Simulation summary

When MgSiSb2 [Pna21] is calculated with DFT (r2SCAN) (remark: doubtful: it includes the strain energy of another functional's geometry), the E_form is -0.10 eV atom⁻¹.